Computed values

Within r2SCAN+rVV10, a Hf monomer on Mo(110) (remark: this method missed its lab check on metal adatoms) is found to have an adatom binding energy relative to the free atom (negative = bound) of -6.282 eV.
a single Ru adatom on the W_0.75Ti_0.25 top layer of W(110) was studied in PBEsol (remark: the same calculation in r2SCAN+rVV10 missed its lab check on metal adatoms; the added element's arrangement is assumed), where its adatom binding energy relative to the free atom (negative = bound) equals -7.680 eV.
Within RPBE, an adsorbed Mn monomer on Ru(0001) with a complete H adlayer occupying the threefold fcc sites (remark: the same calculation in r2SCAN+rVV10 missed its lab check on metal adatoms) is found to have an adatom binding energy relative to the free atom (negative = bound) of -2.037 eV.
Within PBEsol, a Si monomer on Cu(100) (remark: not checked against measurements) is found to have an adatom binding energy relative to the free atom (negative = bound) of -5.144 eV.
Within PBEsol, a single Cu adatom on the Ta_0.75Pb_0.25 top layer of Ta(110) (remark: the same calculation in r2SCAN+rVV10 missed its lab check on metal adatoms; the added element's arrangement is assumed) is found to have an adatom binding energy relative to the free atom (negative = bound) of -3.638 eV.
Within r2SCAN+rVV10, a single Co adatom on Co(0001) with 25% of the surface-layer atoms replaced by Ti (remark: this method missed its lab check on metal adatoms; the added element's arrangement is assumed) is found to have an adatom binding energy relative to the free atom (negative = bound) of -4.503 eV.
one Ru atom adsorbed on Si(111) with each topmost Si atom capped by a single Cl was studied in HSE06+D3(BJ)//r2SCAN+rVV10 (remark: the same calculation in r2SCAN+rVV10 missed its lab check on metal adatoms; the adatom is metastable, as it's lower once it enters or rearranges the surface; it lies within the top layers, so is no ordinary adatom; may depend on the cell and k-mesh), where its adatom binding energy relative to the free atom (negative = bound) equals -3.661 eV.
Within PBEsol, Mo on Rh(111)-supported pseudomorphic bilayer Cu (one adatom) (remark: the same calculation in r2SCAN+rVV10 missed its lab check on metal adatoms; the adatom is metastable, as it's lower once it enters or rearranges the surface; functionals disagree on its spin; the added element's arrangement is assumed) is found to have an adatom binding energy relative to the free atom (negative = bound) of -2.989 eV.